{"formula": "amorphous form of In2O3", "case": "In atom (bonded to 6 O; 2.89 Å from the defect) at interstitial H (charge -1; as H on metal; nearest metals In at 1.8 Å, In at 1.9 Å, In at 2.8 Å, In at 2.9 Å and In at 3.5 Å)", "xc": "HSE06 on r2SCAN geometries", "remark": "such values missed their lab check, which had only other elements; a learned potential made the glass; usually not the lowest form at this charge", "nuclear quadrupole interaction constant C_Q(¹¹⁵In) [MHz]": 183}
{"formula": "gaseous GeH3(NCO)⁻", "case": "doublet, anion of: (isocyanato)germane", "xc": "ωB97X-D3(BJ)", "smallest germanium–hydrogen internuclear separation (central atom to ligand) [Å]": 1.556, "maximum Ge–H distance (central atom to ligand) [Å]": 1.631, "interatomic distance d(Ge-N) [Å]": 2.261, "smallest H–Ge–H valence angle [°]": 101, "largest hydrogen–germanium–hydrogen bond angle [°]": 105, "smallest ∠(H–Ge–N) [°]": 92}
{"formula": "amorphous SiO2 network averaging 1/6 OH group per Si atom (model stoichiometry Si36O75H6)", "case": "one H2O molecule", "xc": "r2SCAN on r2SCAN+rVV10 geometries", "remark": "not checked against measurements; the glass is a bond-switching model; in some cells a lower path may be missing", "activation energy for permeation, from the gas phase to the top of the easiest path through the glass (median of 5 cells) [eV]": 0.29, "diffusion energy barrier ΔE_diff (top of the easiest pathway through the glass, with the lowest-energy site as zero), median value for 5 cells [eV]": 0.87}
{"formula": "BAs", "sg": "F-43m", "case": "slip by 1/6[11-2] on (111), in the glide set, with 10×10²⁰ free holes per cm³", "xc": "LDA on r2SCAN geometries", "remark": "not checked against measurements", "γus (normal relaxation only) [mJ/m²]": 2147, "generalised stacking fault energy at complete slip, with relaxation restricted to the normal direction [mJ/m²]": 27.8}
{"formula": "HfCp(NMe2)3 adsorbed on bare Co(0001)", "case": "molecular adsorption, coverage 0.68 nm⁻²", "xc": "r2SCAN+rVV10", "shortest N-Co bond length between adsorbate and surface [Å]": 2.13, "largest Hf-N bond length change, adsorbed minus free molecule [Å]": 0.109, "largest Hf-C bond length change, adsorbed minus free molecule [Å]": 0.061, "largest C-N bond length change, adsorbed minus free molecule [Å]": 0.021}
{"formula": "Si-CH3-terminated amorphous SiO2 (4.1 groups per nm²)", "case": "reaction RuO4 → RuO4* (with its Ru=O added across a bond of the surface's Si, which opens), 1.45 nm² slab cell, gas phase at 10 Pa", "xc": "transition-state theory on rev-vdW-DF2//r2SCAN+rVV10", "remark": "this method missed its lab check on sticking probabilities; a lower, reacted state exists; may include the release of crowding strain; one patch of a glass that a learned potential made; the slab may have a lower form; with estimated vibrations", "log10 of the forward rate constant from the adsorbed state (s⁻¹) at 250 °C": -5.2}
{"formula": "Si2N2O", "sg": "Cmc21", "case": "Cu migration by the interstitial mechanism, path: the lowest for long-range travel along one line, charge +1", "xc": "HSE", "remark": "not checked against measurements", "Em [eV]": 0.24, "ΔVm (> 0 if the migration barrier rises under compression) [Å^3]": 6.2, "slope of migration energy vs. tensile biaxial strain in the (001) plane [meV/%]": -97, "strain derivative of the migration barrier for uniaxial stress along [100] (tensile strain positive) [meV/%]": -4}
{"formula": "wurtzite AlN with 33.3% Gd on the cation sublattice", "case": "(0001) film, +2% epitaxial strain, one Al32Gd16N48 SQS supercell", "xc": "r2SCAN+rVV10", "remark": "this method missed its lab check", "electromechanical coupling coefficient k_t² [%]": 13.6}
{"formula": "splitting of an adsorbed C2H4 molecule into 2 CH2 adspecies on Co/Si-terminated CoSi(100)", "xc": "harmonic transition-state theory on r2SCAN+rVV10//rev-vdW-DF2", "remark": "the same calculation in rev-vdW-DF2 missed its lab check on barriers; the slab's lower magnetic state isn't used", "200 °C forward rate constant, log10(k/s⁻¹)": 1.3, "300 °C forward rate constant, log10(k/s⁻¹)": 3.2, "400 °C forward rate constant, log10(k/s⁻¹)": 4.6, "log10 kb (s⁻¹ per site, unit coverages) at 300 °C": 8.6, "reactive sticking coefficient at 300 °C (log10)": -0.8}
{"formula": "zinc-blende GaP", "sg": "F-43m", "case": "Ta on Ga's site, neutral, 2 unpaired electrons", "xc": "HSE06 (partly with r2SCAN force constants) + T-matrix and Boltzmann transport", "remark": "the same calculation in r2SCAN missed its lab check; leaves out scattering by the defect's spin or reorientation; from a small supercell, whose images affect the defect strongly", "κL at 300 K with 1 × 10¹⁷ defects/cm³ [W/m-K]": 113, "lattice thermal conductivity at 300 K for a defect concentration of 1 × 10¹⁸ cm⁻³ [W/m-K]": 104, "phonon contribution to the thermal conductivity at 300 K with 1 × 10¹⁹ defects per cm³ [W/m-K]": 74.2, "300 K lattice thermal conductivity at a defect density of 1E20 cm-3 [W/m-K]": 37.6, "lattice thermal conductivity at 300 K for a defect concentration of 1 × 10²¹ cm⁻³ [W/m-K]": 14.8}
{"formula": "Nb2Se", "sg": "#12", "case": "r²SCAN geometry, b < c < a setting", "xc": "LAK + Boltzmann transport with a constant mean free path", "remark": "the same calculation in r2SCAN missed its lab check", "single-band carrier concentration at 295 K from the absolute value of the mean RH [×10²² cm⁻³]": 0.965, "Hall mobility per nm of mean free path at 295 K [cm²/Vs]": 2.51}
{"formula": "bare monoclinic HfO2(-111) slab", "case": "one impact of a neutral 15 eV Ar atom, 0° off-normal, 0 K slab, initial line of flight 0.80 Å from O (z = 1.2 Å) and 1.59 Å from Hf (z = 1.2 Å), depth z positive into the slab from the outermost host atom", "xc": "r2SCAN molecular dynamics", "remark": "one trajectory, not a mean", "instantaneous penetration depth of the projectile at 53.2 fs [Å]": 0.13, "instantaneous penetration depth of the projectile at 75.5 fs [Å]": -0.18, "instantaneous penetration depth of the projectile at 114.5 fs [Å]": -1.15, "instantaneous penetration depth of the projectile at 132.5 fs [Å]": -1.68, "instantaneous penetration depth of the projectile at 150.5 fs [Å]": -2.21, "instantaneous penetration depth of the projectile at 186 fs [Å]": -3.25}
{"formula": "fluorinated α-Al2O3(0001) with 10.2×10¹⁴ F/cm²", "case": "reaction Al* + 3 F* + 2 HCOOH(g) → Al vacancy + AlF(HCOO)2(g) + 2 HF(g) at a top Al atom (originally bonded to 3 F and 3 O), restructured surface, 1.37 nm² supercell", "xc": "RPBE//r2SCAN+rVV10", "remark": "r2SCAN+rVV10 missed its lab check on which materials etch; the starting site has a lower form; the surface has many rebuilt forms, and lower ones may exist", "overall reaction energy per removed atom [eV]": 2.95}
{"formula": "gas-phase dissociative electron attachment e⁻ + Ti(tBu)Cl3 → TiCl3 + tBu⁻", "xc": "ωB97M-V//ωB97X-D3(BJ)", "remark": "not checked against measurements", "reaction threshold energy from thermochemistry at 0 K [eV]": 1.98}
{"formula": "gas-phase dissociation BMe2(OEt) → BMe2 + OEt", "xc": "CCSD(T)//ωB97X-D3(BJ)", "remark": "not checked against measurements; a structure keeps a stray imaginary mode", "D_0 [eV]": 5.90}
{"formula": "La,Ti-codoped t-Hf0.5Zr0.5O2 (P42/nmc) with 6.25% La and 3.12% Ti on the cation sublattice and 1.56% of O sites vacant for charge compensation", "case": "stress-free, Zr15Hf14La2TiO63 SQS supercell, one configuration", "xc": "r²SCAN", "remark": "the same calculation in r2SCAN+rVV10 missed its lab check; the tetragonal cell is distorted, and is tetragonal only on average", "εr^S (static, mean)": 55.5, "minimum principal value of the static relative permittivity tensor at fixed strain": 21.4, "median principal value of the static relative permittivity tensor, constant strain": 55.6, "largest principal low-frequency dielectric constant, clamped (fixed strain)": 89.4}
{"formula": "TaMo2B2", "sg": "#127", "case": "r2SCAN lattice parameters and atomic positions", "xc": "r2SCAN + Boltzmann transport with a constant mean free path", "remark": "this method missed its lab check", "single-band carrier concentration at 295 K from the absolute value of the mean RH [×10²² cm⁻³]": 3.17, "Hall mobility per nm of mean free path at 295 K [cm²/Vs]": 1.93}
{"formula": "β-Si3N4 (0001) surface without adsorbates", "case": "N atom (bonded to 3 H, and to Si of the surface; donating 2 H bonds to N) of intact adsorbed NH3, surface coverage 0.67 nm⁻²", "xc": "PBEsol ΔSCF on r2SCAN+rVV10 geometries", "remark": "not checked against measurements; the surface is metastable, as it has a lower form", "EB(N 1s) − EB(N 1s of N bonded to 3 H in gas-phase NH3) [eV]": 0.76}
{"formula": "diamond cubic Si", "sg": "Fd-3m", "case": "interstitial H, net spin 0 μB at charge +1 and 1 μB at charge 0", "xc": "r²SCAN", "remark": "one charge is never the lowest (negative U); such barriers missed their lab check, and real ones can be far lower", "Eb (Marcus), electron capture, q = +1 [eV]": 0.11, "classical hole trapping barrier from configuration-coordinate potential energy curves, defect charge 0 before capture [eV]": 2.37, "Marcus-theory energy barrier to hole capture, initial charge 0 [eV]": 2.48}
{"formula": "Mo(NH2)(CO)5 on β-Mo2N(001) with both Mo and N atoms in the terminating layer", "xc": "rev-vdW-DF2", "molybdenum–nitrogen bond length in the adsorbate [Å]": 2.39}
{"formula": "self-trapped holes (a peroxide at charge +2) in amorphous In-Ga-Zn oxide (In:Ga:Zn = 2:1:1)", "case": "on atoms within a few Å of an O site at the top of the valence band, originally bonded to Zn at 1.92 Å, Zn at 1.98 Å, Zn at 2.09 Å, In at 2.13 Å", "xc": "HSE06 (relaxed in HSE06)", "remark": "a learned potential made the glass; not checked against measurements, and a related check on crystals missed; one site in one model", "U_eff [eV]": -0.64}
{"formula": "gaseous aminotrimethylsilane (SiMe3(NH2))", "case": "N atom (bonded to 2 H and Si), isolated, in vacuum", "xc": "r2SCAN ΔSCF on r2SCAN+rVV10 geometries", "N 1s photoelectron peak position on a vacuum-referenced binding-energy scale calibrated with one experimental line [eV]": 404.08, "EB(N 1s) − EB(N 1s of N bonded to 3 H in gas-phase NH3) [eV]": -1.44, "initial-state N 1s chemical shift referenced to N bonded to 3 H atoms in the free NH3 molecule [eV]": -0.41, "final-state component ΔE_final of the N 1s shift from N bonded to 3 H in NH3 gas [eV]": -1.03}
{"formula": "Si-Ge bond breaking by F⁻(aq) in SiGe modeled as a Si(GeH3)F2-GeH3 cluster", "case": "extra explicit waters: 3, etchant: 1 M, mechanism: associative", "xc": "ωB97M-V/C-PCM//B3LYP-D4", "remark": "this method missed its lab check; the change with temperature is unreliable; ωB97M-V's barriers for Ge and SiGe are far above those from measured etch rates", "per-bond log10 TST rate (rate in s⁻¹) for 1 M etchant at T = 80 °C": 5.5}
{"formula": "single nitrogen atom adsorbed on the clean α-MoO3(010) surface", "case": "coverage of 0.77 nm⁻²", "xc": "ωB97M-V//r2SCAN+rVV10", "remark": "not checked against measurements; at best metastable, as a reacted form is lower in r2SCAN+rVV10; a bond of the surface opens", "binding energy to the surface (negative if bound) [eV]": -1.94, "adsorption energy per half N2 molecule consumed, free N2 as reference [eV]": 3.07}